Calculated properties

Within r²SCAN molecular dynamics, one impact of a neutral 35 eV Ar atom on pristine tungsten (110) surface (0° off normal, aimed 0.1 Å from the center of the most open top-layer hollow, initial line of flight 1.57 and 1.73 Å from two top W atoms, T_sub = 0 K, depth w.r.t. the uppermost host atom (+ below, − above)) (remark: one trajectory, not a mean) is found to have a depth of the projectile at t = 37.9 fs of -0.01 Å, a depth of the projectile at t = 78.5 fs of -0.28 Å, a depth of the projectile at t = 104.1 fs of -1.59 Å, a depth of the projectile at t = 127.6 fs of -2.89 Å and a depth of the projectile at t = 151 fs of -4.19 Å.
Within optB88-vdW//rev-vdW-DF2, the reaction Al(dmap)* → Al* + dmap* on Al/Cu-terminated η2-CuAl(001) (axes b < c < a) (dmap: 1-dimethylamino-2-propoxide) (remark: the same calculation in rev-vdW-DF2 missed its lab check; DFT didn't follow the whole path) is found to have a reaction barrier measured from the adsorbed reactant of 1.23 eV.
Within B3LYP-D4/C-PCM with no outer waters, aqueous [WO(C2O4)(OH)(H2O)2] (distorted octahedral, doublet, ligand bound by 2 carboxyl O; ligand, in any protonation state: oxalate) is found to have a shortest W–O(carboxyl) bond length of 2.027 Å, a max r(W–O) for bound carboxyl O of 2.077 Å, a W–O_oxo distance of 1.711 Å, a W–OOH distance of 1.941 Å, a d_min(W–OH2) of 2.143 Å and a max. tungsten–water bond length r(W–Ow) of 2.333 Å.
A surface Al atom (bonded to 6 Ru and 3 Al, and to Ni of the adsorbate; 0.1 Å below the adsorbate-free surface's top heavy atom; one of 2 alike) beside intact adsorbed NiCp2 on bare (110) face of RuAl (adsorbed at an areal density of 1.00/nm²) was studied in PBEsol ΔSCF on r²SCAN+rVV10 geometries (remark: its lab check passed, but had no case like this; partly dissociated, with a bond stretched by over 18%; its calibration, in a metal, may not carry over), where its EB(Al 2p3/2) (EF = 0, calibrated to one experimental line) equals 71.71 eV.
A Ga atom (neighbours O at 1.78, 1.83, 1.87 and 1.91 Å; nearest metal Ga at 3.12 Å; 2.39 Å from the defect) at interstitial H (charge +1; as a hydroxyl; nearest metals Ga at 2.4 Å, Ga at 2.5 Å, Ga at 2.5 Å, Zn at 3.0 Å and Ga at 3.1 Å) in amorphous gallium zinc oxide with an atomic Ga:Zn ratio of 5:1 was studied in r²SCAN (remark: such values missed their lab check; a learned potential made the glass), where its quadrupole interaction constant C_Q of the ⁷¹Ga nucleus equals 21.8 MHz and its quadrupolar asymmetry parameter ηQ equals 0.48.
Within PBEsol, the band of the antisymmetric Si-O stretch of O bonded to two Si (one mode per cell) at the reacting site after the step O-H* + SiMe3(NMe2) → O-SiMe3* + HNMe2 on α-quartz SiO2(0001) with 9.7 geminal silanols per nm² (1.4 nm² cell) (remark: not checked against measurements; the product may have lower forms) is found to have an infrared band strength per cell for out-of-plane polarisation of 200 km/mol.
Ti on Hf's site next to a vacancy of O in monoclinic HfO2 in P21/c (on the O site with 3 Hf neighbours at a mean 2.08 Å, net spin 1 μB at charge +1 and 2 μB at charge 0) was studied in HSE06 (remark: the host also self-traps holes; such energies were too low in their lab check), where its vertical optical emission energy, defect to valence band, charge 0 before capture equals 3.13 eV and its vertical optical ionization energy, hole to the valence band, initial charge state +1 equals 5.23 eV.
An Y_Ti-Y_Ti pair in anatase titanium(IV) oxide in No. 141 (charge -1, spin 1/2, about C1 symmetry, nucleus: Y with 6 O at 2.09 to 2.37 Å, part of the defect, 2.37 Å from the atom with the most spin) was studied in r²SCAN on HSE06 geometries (remark: the isotropic part lacks core polarization), where its isotropic HFCC of ⁸⁹Y equals 4.42 MHz and its A_dip(⁸⁹Y) (A∥ = A_iso + 2A_dip) equals -0.41 MHz.
An Al_Si-B_Si pair in sinoite (disilicon dinitride oxide) (charge -1, spin 1/2, about C1 symmetry, nucleus: O with 1 B at 1.46 Å and 1 Si at 1.61 Å, 2.42 Å from the atom with the most spin) was studied in HSE06, where its ¹⁷O principal hyperfine coupling constant (smallest in magnitude) equals -18.6 MHz, its intermediate-magnitude principal value of the ¹⁷O hyperfine tensor equals -18.7 MHz, its largest-magnitude principal value of the ¹⁷O hyperfine tensor equals -38.3 MHz and its core-polarization contribution to the ¹⁷O isotropic hyperfine coupling constant equals 4.92 MHz.
Within r²SCAN with a full core hole, an O atom (neighbours Ga at 1.80 Å (which has 4 O), Ga at 1.86 Å (4 O), Ga at 2.27 Å (4 O); 2.59 Å from the defect) at an O vacancy (charge 0; the missing O was bonded to 2 In and 1 Ga; nearest metals Ga at 1.4 Å, In at 2.0 Å, In at 2.0 Å, Ga at 3.1 Å and Zn at 3.1 Å) in a-InGaZnO4 at a low density of 4.75 g/cm³ (broadened by 1 eV, energy scale aligned to the experimental peak of ZnO) (remark: not checked against measurements; a learned potential made the glass) is found to have an oxygen K-edge photoabsorption cross section at peak 1 of 2 of 0.93 Mb and a cross section at the 2nd of 2 maxima in the O K-edge NEXAFS of 0.92 Mb.
a bilayer of BiTeI (Te-Bi-I from the bottom) in AbC CbA stacking (registry given bottom first, anions in caps) was studied in rev-vdW-DF2 (remark: not checked against measurements), where its dipole potential step (upper vacuum relative to lower vacuum) equals -721.9 mV.
Within r²SCAN, V_Sn-mediated Zr_Sn diffusion in rutile tin(IV) oxide (path: the lowest for long-range travel, charge -4) (remark: not checked against measurements) is found to have a lowest principal value of the elastic dipole difference, saddle point minus orientation-averaged ground state (positive = expansive) of -12.9 eV, an intermediate principal value of the saddle-point elastic dipole tensor relative to the orientation-averaged ground state (positive = expansive) of -8.5 eV and a largest principal value of the saddle-point elastic dipole tensor relative to the orientationally averaged ground-state dipole tensor (positive for lattice expansion) of 12.0 eV.
An O atom (bonded to 3 In; 2.72 Å from the defect) at interstitial H (charge -1; as H on metal; nearest metals In at 1.9 Å, In at 1.9 Å, In at 2.4 Å, In at 3.1 Å and In at 3.2 Å) in amorphous indium gallium oxide with an atomic In:Ga ratio of 3:1 was studied in LAK on r²SCAN geometries (remark: such values missed their lab check; a learned potential made the glass; usually not the lowest form at this charge), where its ¹⁷O NMR quadrupolar coupling parameter C_Q equals 5.71 MHz.
The etch step (*Si)2(*SiBr)SiBr + H2O(g) → (*Si)2(*SiBr)Si(OH) + HBr(g) (H2O replacing Br) on Si(100)-(2×1):Br with one Br per dimer atom (cell area 1.18 nm²) was studied in r²SCAN+rVV10, where its zero-point energy correction to the adsorption energy prior to reaction equals 0.05 eV and its zero-point correction ΔE_ZPE to the energy of reaction from isolated reactants to isolated products equals -0.07 eV.
Within r²SCAN+rVV10//rev-vdW-DF2, MoO2I2* → MoOI2* + O* on Mo(321) precovered with 7.2 CO/nm² (supercell area of 1.11 nm²) (remark: the same calculation in rev-vdW-DF2 missed its lab check on clean surfaces' barriers; the layer rearranges into a higher form than its reference, and a lower one may exist; it may split as it lands; the saddle has no imaginary mode on a rigid slab; the surface itself rearranges) is found to have a reaction barrier measured from the adsorbed reactant of 0.23 eV.
heavily C-doped GaAlAs2 (P-4m2) with 6.25% substitution on the Al sublattice (6.8×10²⁰ cm⁻³) (ordered alloy supercell, periodic charge-neutral doping, pristine r2SCAN lattice constants, SOC not included) was studied in TASK on r²SCAN geometries (remark: not checked against measurements), where its CBM weight on C equals 2.0 % and its minority-spin CBM minus majority-spin CBM equals 0.036 eV.